Simulation summary

silver gallium telluride (AgGaTe₂) (space group #122) by PBEsol → theoretical bandgap energy 0.28 eV [experiment: band gap 1.32 eV (chalcopyrite, 298 K, direct)]
La₆GdSe₈ (space group #225), (001) plane strained biaxially by -2.4% by HSE06 → theoretical bandgap energy 0.00 eV
PdCoSn₆ (space group #148) by HSE06 → theoretical bandgap energy 0.00 eV
La₄PtSe₃ (space group #65), -1% uniaxial strain parallel to [010] by v2-sregTM → theoretical bandgap energy 0.00 eV
Mo₇Co (space group #229) by r2SCAN → theoretical bandgap energy 0.00 eV
Fe₂PtAu₃Ir₂ (space group #47), (010) plane strained biaxially by +0.8% by PBEsol → theoretical bandgap energy 0.00 eV
CuAuLi₈ (space group #88), (001)-plane biaxial strain: +1%, cell clamped out of plane by HSE12s → theoretical bandgap energy 0.00 eV
vanadium diarsenide (VAs₂) (space group #139) by LDA → theoretical bandgap energy 0.00 eV
GdPd₂Ga₃ (space group #191), in the GdPd₂Al₃ lattice by HSE06 → theoretical bandgap energy 0.00 eV
DyCuPb (space group #129) by HISS → theoretical bandgap energy 0.00 eV
HfZrSnSe₆ (space group #148) by HSE06+D3(BJ) → theoretical bandgap energy 0.67 eV
Mg₄La₂PtZn (space group #38) by WC → theoretical bandgap energy 0.00 eV
CoCrRhSe4 (space group Cm), spins parallel by HSE06 → theoretical bandgap energy 0.00 eV
NbSnPtSe₆ (space group #146) by HSE06 → theoretical bandgap energy 0.00 eV
α-TiPt, (100) plane strained biaxially by -1% by PBEsol → theoretical bandgap energy 0.00 eV
ordered Cs₀.₅Na₀.₅CdP (space group #99), in the CsNaMg₂P₂ lattice by B3PW91 → theoretical bandgap energy 1.34 eV
HfV₂C₂ (space group #71) by HSE06 → theoretical bandgap energy 0.00 eV
Ni₅PtCu₁₀ (space group #65) by r2SCAN → theoretical bandgap energy 0.00 eV
ordered Mg₀.₄Hg₀.₆Se (space group #119), in the Mg₂Hg₃S₅ lattice by revM06 → theoretical bandgap energy 2.98 eV
ordered SrIn₀.₇₅Al₀.₂₅ (space group #25), +1.2% shear, axes [100] and [001] by r2SCAN → theoretical bandgap energy 0.00 eV
cadmium metagermanate (CdGeO₃) (space group #167), P = 10 GPa by HSE06+D3(BJ) → theoretical bandgap energy 3.35 eV
Cu₂MnCl₄ (space group #82) by LDA+U → theoretical bandgap energy 2.49 eV
NbRuMo₆ (space group #123) by rSCAN → theoretical bandgap energy 0.00 eV
Sc₅SnTe₄ (space group #87) by TPSS → theoretical bandgap energy 0.00 eV